Computed values

stepped Si(001)-(2×1) with rebonded SB steps, H-terminated except at the reaction site, reaction GeH4(g) → GeH3* + H* (dissociative adsorption) at the two atoms of the upper terrace's last dimer (bare Si and bare Si), 4.73 nm² slab cell by r2SCAN+rVV10 → Ge-Si distance at the transition state (a bond that the reaction forms) 3.07 Å, H-Si distance at the transition state (a bond that the reaction forms) 1.61 Å, Ge-H distance at the transition state (a bond that the reaction breaks) 1.77 Å, lower bound on the transition state's imaginary frequency 186 cm-1
H-covered silicon (001) surface with 2×1 periodicity, apart from the reaction site, containing one subsurface As atom just under the reaction site, reaction Ge2H6(g) → GeH3* + GeH3* (dissociative adsorption) at the two atoms of one dimer (bare Si and bare Si), 2.36 nm² slab cell by r2SCAN+rVV10 → Ge-Si distance at the transition state (a bond that the reaction forms, shorter of two) 2.61 Å, Ge-Si distance at the transition state (a bond that the reaction forms, longer of two) 3.85 Å, Ge-Ge distance at the transition state (a bond that the reaction breaks) 2.56 Å, lower bound on the transition state's imaginary frequency 138 cm-1
otherwise H-covered Si(001)-2×1, reaction Ge2H6(g) → GeH3* + GeH3* (dissociative adsorption; GeH3 goes to the Si atom and GeH3 to the Ge atom) at the two atoms of one dimer (bare Si and bare Ge), 2.36 nm² cell by r2SCAN+rVV10 → Ge-Si distance at the transition state (a bond that the reaction forms) 2.94 Å, Ge-Ge distance at the transition state (a bond that the reaction forms) 2.75 Å, Ge-Ge distance at the transition state (a bond that the reaction breaks) 2.65 Å, lower bound on the transition state's imaginary frequency 222 cm-1